At the r2SCAN level, a neutral Ca vacancy in Ca2Rh3AlSi4 [P-4m2] (30-atom cell) shows a mean radial displacement of the defect's first coordination shell (positive outward) of -0.022 Å and a maximum change in position of a host atom of 0.100 Å. According to PBEsol, neutral $\mathrm{V_{H}}$ (site 2 of 2) in GdH$_2$O$_2$Cl [P2$_1$/m] (24-atom cell) has a mean radial displacement of the defect's first coordination shell (positive outward) of 0.185 Å and a maximum change in position of a host atom of 0.185 Å. According to r2SCAN, a neutral Co-on-Y antisite in YCoGe [P4/nmm] (24-atom cell) has a mean radial displacement of the defect's first coordination shell (positive outward) of 0.000 Å and a maximum change in position of a host atom of 0.093 Å. At the r2SCAN level, neutral $\mathrm{V_{P}}$ (site 1 of 4) in Al$_6$InP$_4$As$_3$ [R3m] (42-atom cell) shows a mean radial displacement of the defect's first coordination shell (positive outward) of -0.142 Å and a maximum change in position of a host atom of 0.494 Å. According to r2SCAN, neutral $\mathrm{V_{Hf}}$ in AlNb$_2$HfC$_2$ [P6$_3$/mmc] (48-atom cell) has a mean radial displacement of the defect's first coordination shell (positive outward) of 0.077 Å and a maximum change in position of a host atom of 0.080 Å. At the PBEsol level, neutral $\mathrm{V_{Ni}}$ (next to 4 Co, 5 Ge and 4 Ni) in NiCoGe [Pmc2$_1$] (24-atom cell) shows a mean radial displacement of the defect's first coordination shell (positive outward) of -0.032 Å and a maximum change in position of a host atom of 0.229 Å. At the r2SCAN level, neutral $\mathrm{V_{Ag}}$ in Cu$_2$AgMg [I$\bar{4}$m2] (32-atom cell) shows a mean radial displacement of the defect's first coordination shell (positive outward) of -0.054 Å and a maximum change in position of a host atom of 0.246 Å. At the r2SCAN level, a neutral Ta-on-V antisite in VTaO4 [C2/m] (36-atom cell) shows a mean radial displacement of the defect's first coordination shell (positive outward) of -0.037 Å and a maximum change in position of a host atom of 0.117 Å. At the r2SCAN level, neutral $\mathrm{P_{In}}$ in Ga$_2$InP$_2$Sb [Cm] (36-atom cell) shows a mean radial displacement of the defect's first coordination shell (positive outward) of -0.069 Å and a maximum change in position of a host atom of 0.130 Å. According to PBEsol, neutral $\mathrm{V_{Ir}}$ in IrFeO$_4$ [I4$_1$md] (24-atom cell) has a mean radial displacement of the defect's first coordination shell (positive outward) of 0.116 Å and a maximum change in position of a host atom of 0.205 Å. According to r2SCAN, neutral $\mathrm{V_{P}}$ in Ru$_4$ThP$_{12}$ [Im$\bar{3}$] (34-atom cell) has a mean radial displacement of the defect's first coordination shell (positive outward) of 0.033 Å and a maximum change in position of a host atom of 0.175 Å. At the r2SCAN level, a neutral Cd-on-Hg antisite (next to 3 S and 1 Te) in CdHgSTe [R3m] (32-atom cell) shows a mean radial displacement of the defect's first coordination shell (positive outward) of -0.020 Å and a maximum change in position of a host atom of 0.038 Å. According to r2SCAN, neutral $\mathrm{V_{Rb}}$ in PtRb$_2$H$_4$ [P4$_2$/mnm] (56-atom cell) has a mean radial displacement of the defect's first coordination shell (positive outward) of 0.124 Å and a maximum change in position of a host atom of 0.165 Å. According to r2SCAN, neutral $\mathrm{V_{Yb}}$ in Bi$_3$Yb$_4$ [I$\bar{4}$3d] (28-atom cell) has a mean radial displacement of the defect's first coordination shell (positive outward) of -0.033 Å and a maximum change in position of a host atom of 0.311 Å. At the HSE06 level, neutral $\mathrm{V_{C}}$ in Ga$_3$SiCN$_3$ [Pm] (32-atom cell) shows a mean radial displacement of the defect's first coordination shell (positive outward) of -0.046 Å and a maximum change in position of a host atom of 0.169 Å. At the r2SCAN level, neutral $\mathrm{V_{Pb}}$ (site 1 of 5) in SnPb$_5$S$_4$Se$_2$ [Pm] (24-atom cell) shows a mean radial displacement of the defect's first coordination shell (positive outward) of 0.026 Å. At the r2SCAN level, neutral $\mathrm{Lu_{Y}}$ in TaLu$_2$YO$_7$ [Cmcm] (44-atom cell) shows a mean radial displacement of the defect's first coordination shell (positive outward) of -0.018 Å and a maximum change in position of a host atom of 0.035 Å. According to PBEsol, a neutral Ba vacancy (site 1 of 3) in Ba3Ca [C2/m] (32-atom cell) has a mean radial displacement of the defect's first coordination shell (positive outward) of -0.072 Å and a maximum change in position of a host atom of 0.251 Å. At the PBEsol level, neutral $\mathrm{V_{Sb}}$ (site 3 of 3) in ordered CoAs$_{0.25}$Sb$_{0.75}$ [Pmm2] (32-atom cell) shows a mean radial displacement of the defect's first coordination shell (positive outward) of 0.174 Å and a maximum change in position of a host atom of 0.292 Å. According to r2SCAN, a neutral W vacancy (site 2 of 2) in W2Mo3AlN6 [P3m1] (48-atom cell) has a mean radial displacement of the defect's first coordination shell (positive outward) of -0.059 Å and a maximum change in position of a host atom of 0.255 Å. According to r2SCAN, neutral $\mathrm{V_{N}}$ (site 2 of 3) in CrTi$_2$N$_3$ [P$\bar{3}$m1] (48-atom cell) has a mean radial displacement of the defect's first coordination shell (positive outward) of 0.030 Å and a maximum change in position of a host atom of 0.048 Å. At the r2SCAN level, a neutral Te-on-Ge antisite (site 5 of 6) in SnGe6STe6 [Cm] (42-atom cell) shows a mean radial displacement of the defect's first coordination shell (positive outward) of 0.163 Å and a maximum change in position of a host atom of 0.429 Å. At the r2SCAN+D3(BJ) level, neutral $\mathrm{Te_{S}}$ in ordered In$_{0.5}$Ga$_{0.5}$S$_{0.5}$Te$_{0.5}$ [P$\bar{6}$m2] (32-atom cell) shows a mean radial displacement of the defect's first coordination shell (positive outward) of 0.121 Å and a maximum change in position of a host atom of 0.123 Å. At the r2SCAN level, neutral $\mathrm{V_{Rb}}$ (site 2 of 2) in TlKRb$_2$Br$_4$ [P2/m] (32-atom cell) shows a mean radial displacement of the defect's first coordination shell (positive outward) of 0.126 Å and a maximum change in position of a host atom of 0.208 Å. At the r2SCAN level, a neutral C-on-S antisite in V4ZnC2S [P-6m2] (32-atom cell) shows a mean radial displacement of the defect's first coordination shell (positive outward) of -0.168 Å and a maximum change in position of a host atom of 0.168 Å. At the r2SCAN level, neutral $\mathrm{Si_{Ni}}$ in Ni$_2$YSiP [I4mm] (25-atom cell) shows a mean radial displacement of the defect's first coordination shell (positive outward) of 0.107 Å and a maximum change in position of a host atom of 0.118 Å. According to r2SCAN, neutral $\mathrm{V_{N}}$ (site 4 of 5) in Ga$_6$N$_5$As [Cm] (24-atom cell) has a mean radial displacement of the defect's first coordination shell (positive outward) of -0.041 Å and a maximum change in position of a host atom of 0.314 Å. According to r2SCAN, neutral $\mathrm{As_{B}}$ (next to 1 P) in B$_6$P$_3$AsSb$_2$ [Cm] (36-atom cell) (remark: doubtful: the result may have an error that comes from the set-up or the analysis) has a mean radial displacement of the defect's first coordination shell (positive outward) of 0.475 Å. At the PBEsol level, a neutral Mn-on-Y antisite (site 4 of 4) in Y4MnGe8 [Pmm2] (26-atom cell) shows a mean radial displacement of the defect's first coordination shell (positive outward) of -0.012 Å and a maximum change in position of a host atom of 0.043 Å. At the PBEsol level, neutral $\mathrm{Ni_{Mn}}$ in Cu$_2$NiMn [I$\bar{4}$m2] (32-atom cell) shows a mean radial displacement of the defect's first coordination shell (positive outward) of -0.023 Å and a maximum change in position of a host atom of 0.029 Å. According to r2SCAN, neutral $\mathrm{V_{Cu}}$ in SnCu$_4$Ag [F$\bar{4}$3m] (24-atom cell) has a mean radial displacement of the defect's first coordination shell (positive outward) of -0.064 Å and a maximum change in position of a host atom of 0.092 Å. At the r2SCAN level, neutral $\mathrm{Al_{Pt}}$ in AlCu$_2$Pt [P4/mmm] (32-atom cell) shows a mean radial displacement of the defect's first coordination shell (positive outward) of -0.011 Å and a maximum change in position of a host atom of 0.078 Å.